Simulation summary

Compound; Space group; Functional; Remark; Lowest Γ-point phonon frequency excluding acoustic modes (imaginary reported as negative) [cm-1]
InMoN2; #25; PET-MAD-S 1.6 (machine-learned potential); doubtful: it relaxed to a cell whose proportions differ from the given one's by over 8%; -55.98
Zr6CBi; #148; HSE06; -; 60.95